{"formula": "InGaAl2Se6", "sg": "P1", "case": "neutral Se vacancy (site 2 of 6), 30-atom cell, from the pure elements", "xc": "DFT-PBEsol", "remark": "doubtful", "defect formation energy [eV]": 1.36}
{"formula": "ordered BiSeI₀.₇₅Br₀.₂₅", "sg": "Pm, no. 6", "xc": "DFT-PBEsol", "remark": "doubtful", "hole mass (harmonic mean over directions) [m_e]": 0.783}
{"formula": "SnHfSeS₃", "sg": "C2/m, no. 12", "xc": "PBE+D3(BJ)", "computed band gap [eV]": 0.00}
{"formula": "hafnium silicate", "sg": "Cmmm, no. 65", "case": "(010) face, 9.8 Å slab", "xc": "DFT-PBEsol", "electron affinity [eV]": 5.80}
{"formula": "ordered Hf₀.₇₅Zr₀.₂₅Se₂", "sg": "P3̄m1, no. 164", "case": "neutral V_Se (site 2 of 4), 36-atom simulation cell, with respect to the elemental phases", "xc": "PBE+D3(BJ)", "defect formation energy [eV]": 3.63}
{"formula": "MgLiH₃", "sg": "R3c, no. 161", "xc": "SevenNet-0+D3(BJ) (machine-learned potential)", "volume [Å³/atom]": 8.9}
{"formula": "BC₂N", "sg": "P222₁, no. 17", "case": "neutral V_N, -0.8% biaxial strain in the (010) plane, 64-atom supercell", "xc": "DFT-PBEsol", "mean outward shift of the defect site's first shell of neighbours [Å]": 0.067, "largest shift of a host atom [Å]": 0.142}
{"formula": "ordered Cd₀.₅Mg₀.₅Te", "sg": "P4̄m2, no. 115", "xc": "DFT-r2SCAN", "mean electron mass [m_e]": 0.16}
{"formula": "VSn2SSe5", "sg": "Cm", "case": "sheet, 2 layers", "xc": "r2SCAN+rVV10", "remark": "doubtful", "work function [eV]": 5.88}
{"formula": "Al₃CuNiPt", "sg": "R3m, no. 160", "xc": "vdW-DF2", "remark": "doubtful: it includes the strain energy of another functional's geometry", "energy of formation [eV/atom]": -0.36}
{"formula": "Ti7Nb3Si6", "sg": "P-62m", "xc": "DFT-r2SCAN", "lattice constant a [Å]": 7.485, "lattice constant c [Å]": 5.103}
{"formula": "Co₅Fe₂", "sg": "C2/m, no. 12", "xc": "DFT (LDA)", "density of states within about 0.2 eV of the Fermi level [states/eV per atom]": 1.019, "spin polarisation near the Fermi level [%]": -57.25, "largest spin moment on one atom [μB]": 2.537}
{"formula": "ordered AlP₀.₅As₀.₅", "sg": "R3m, no. 160", "case": "Sn_As, biaxial ε∥ = +1.2% in (0001) ({111} in cubic indices), 1/7 substitution", "xc": "DFT-PBE", "computed widest gap near the Fermi level [eV]": 0.926, "computed gap between filled and empty levels [eV]": 0.000}
{"formula": "InB₃N₂P₂", "sg": "P2₁/m, no. 11", "xc": "revPBE+D3", "remark": "doubtful: it includes the strain energy of another functional's geometry", "energy of formation [eV/atom]": 0.05}
{"formula": "auricupride (AuCu₃)", "case": "(111) face, 6.6 Å slab", "xc": "DFT-PBE", "remark": "doubtful", "density of states within about 0.2 eV of the Fermi level [states/eV per atom]": 0.503}
{"formula": "AlGa₅P₃As₃", "sg": "Pmm2, no. 25", "case": "neutral V_As (site 3 of 3), 24-atom simulation cell, with respect to the elemental phases", "xc": "PBE+D3(BJ)", "remark": "doubtful: it includes the strain energy of another functional's geometry", "defect formation energy [eV]": 2.76}
{"formula": "Ge₂SiC", "sg": "Cm, no. 8", "xc": "revPBE+D3(BJ)", "density of states within about 0.4 eV of the Fermi level [states/eV per atom]": 0.212}
{"formula": "WPb2", "sg": "P6222", "case": "(0001) surface, 5.0 Å film", "xc": "DFT-PBE", "remark": "doubtful: it includes the strain energy of another functional's geometry", "surface energy [J/m2]": 0.27}
{"formula": "Sn₃Cd₂O₈", "sg": "C2/m, no. 12", "xc": "DFT-PBE", "computed band gap [eV]": 1.07}
{"formula": "VNb₄Ta₃N₈", "sg": "Cm, no. 8", "xc": "MACE-MPA-0 (machine-learned potential)", "energy of formation [eV/atom]": -1.04}
{"formula": "beta-germanium nitride", "sg": "P6₃/m, no. 176", "case": "(0001) face, 7.7 Å slab", "xc": "PBE+D3(BJ)", "electron affinity [eV]": 5.05}
{"formula": "ordered In₀.₁₂₅Ga₀.₈₇₅Se₀.₆₂₅S₀.₃₇₅", "case": "sheet", "xc": "HSE03", "remark": "doubtful: it includes the strain energy of another functional's geometry", "energy of mixing from In8Se5S3 and Ga8Se5S3 as such sheets [meV/atom]": 10.92}
{"formula": "AlFe₂V", "sg": "Fm3̄m, no. 225", "case": "(110) face, 8.0 Å slab", "xc": "DFT-PBEsol", "remark": "doubtful", "mean distance to the nearest neighbour [Å]": 2.345, "distance between the film's outermost nuclei [Å]": 6.389, "shortest distance between two atoms [Å]": 2.299}
{"formula": "Mo₄V", "sg": "Fmmm, no. 69", "case": "(010) face, 6.7 Å slab", "xc": "DFT-PBE", "mean distance to the nearest neighbour [Å]": 2.644, "distance between the film's outermost nuclei [Å]": 4.364, "shortest distance between two atoms [Å]": 2.630}
{"formula": "CuCa₂", "sg": "Pnma, no. 62", "case": "(010) face, 6.2 Å slab", "xc": "DFT-r2SCAN", "density of states within about 0.2 eV of the Fermi level [states/eV per atom]": 0.587}
{"formula": "magnesium indium selenide", "sg": "R3̄m, no. 166", "xc": "DFT-r2SCAN", "hole mass (harmonic mean over directions) [m_e]": 1.641}
{"formula": "CuAu-ordered Ga₀.₅Al₀.₅N", "case": "Si_N, with 6.25% silicon", "xc": "DFT-PBE", "net spin moment of the cell [μB]": 0.999, "largest spin moment on one atom [μB]": 0.200}
{"formula": "CdSnPBi", "sg": "R3m, no. 160", "case": "(112̄0) face, 4.5 Å slab", "xc": "DFT-PBE", "ionization energy [eV]": 4.84}
{"formula": "MoW₂TaS₈", "sg": "Pmm2, no. 25", "case": "Nb_W (site 1 of 2), with 25% niobium", "xc": "PBE+D3(BJ)", "density of states within about 0.4 eV of the Fermi level [states/eV per atom]": 0.335}
{"formula": "WMoNbS₆", "sg": "P1, no. 1", "xc": "GFN1-xTB (tight binding)", "density of states within about 0.4 eV of the Fermi level [states/eV per atom]": 0.494, "shear modulus (Hill average) [GPa]": 25.63, "Young's modulus (Hill average) [GPa]": 66.05, "highest zone-centre vibration of the computed cell [cm⁻¹]": 394.7, "energy of mixing from NbW2S6 and NbMo2S6 in the Cm structure [meV/atom]": -3.336, "Poisson's ratio (Hill average)": 0.288}
{"formula": "magnesium titanate", "case": "neutral Ti_Mg in a sheet, 30-atom supercell", "xc": "DFT-PBEsol", "net spin moment of the cell [μB]": 2, "largest spin moment on one atom [μB]": 0.517}
{"formula": "SrInAl2As", "sg": "P3m1", "case": "Pb substituting for As, 1 in 6", "xc": "DFT-PBEsol", "lattice constant a [Å]": 4.392, "lattice constant c [Å]": 7.665, "mean distance from the doped site to its 4 nearest neighbours [Å]": 2.861, "change in volume per atom [%]": 1.661}